[PBE] MnFeNi2 (space group P4mm), (110) surface, 3.5 Å film: surface energy = 2.07 J/m2
[SevenNet-l3i5 (machine-learned potential)] WMnCo2P2 (space group Pmn21), (100) surface, 7.1 Å film: surface energy = 2.08 J/m2
[PBEsol] ordered Sr0.25Ca0.75O (space group R-3m, No. 166), (11-20) surface, 3.4 Å thick: surface energy = 1.14 J/m2
[PBEsol] PdPtFe2 (space group Pmmm, No. 47), (1 1 0) surface, 6.5 Å thick: surface energy = 2.04 J/m2
[BLYP] Ti2ZrN3 (space group P-3m1, No. 164), (10-10) surface, 8.0 Å thick (remark: doubtful: it includes the strain energy of another functional's geometry): surface energy = 2.25 J/m2
[LDA] AgAu2 (space group Immm, No. 71), (0 1 0) surface, 10.2 Å thick (remark: doubtful: it includes the strain energy of another functional's geometry): surface energy = 1.36 J/m2
[r2SCAN] Al3Rh (space group P4/mmm, No. 123), (1 1 0) surface, 6.0 Å thick (remark: doubtful: it includes the strain energy of another functional's geometry): surface energy = 1.65 J/m2
[MACE-MPA-0+D3(BJ) (machine-learned potential)] ordered Cd0.5Zn0.5O (space group P3m1, No. 156), (11-20) surface, 6.9 Å thick: surface energy = 0.88 J/m2
[PET-OMat-S (machine-learned potential)] TaNbCN (space group R3m), (11-20) surface, 9.5 Å film: surface energy = 2.46 J/m2
[LDA] B20 CoGe (space group P213), (001) surface, 6.9 Å film (remark: doubtful: it includes the strain energy of another functional's geometry): surface energy = 1.72 J/m2
[SevenNet-l3i5 (machine-learned potential)] KVSe2 (space group C2/c), (001) surface, 7.8 Å film: surface energy = 0.43 J/m2
[PET-OMAD-S (machine-learned potential)] MoGeSi (space group P21/m, No. 11), (0 1 0) surface, 3.4 Å thick: surface energy = 2.11 J/m2
[LDA] WGe2 (space group I4/mmm, No. 139), (1 1 0) surface, 11.7 Å thick (remark: doubtful: it includes the strain energy of another functional's geometry): surface energy = 2.03 J/m2
[PBE+D3(BJ)] CdAg2Li (space group P4/mmm, No. 123), (1 1 0) surface, 4.5 Å thick (remark: doubtful: it includes the strain energy of another functional's geometry): surface energy = 1.07 J/m2
[PBEsol] FeNaAs (space group P4/nmm, No. 129), (1 0 0) surface, 7.7 Å thick (remark: doubtful): surface energy = 1.18 J/m2
[PBE+D3] Al4Cu (space group C2/m, No. 12), (0 0 1) surface, 5.9 Å thick (remark: doubtful: it includes the strain energy of another functional's geometry): surface energy = 1.36 J/m2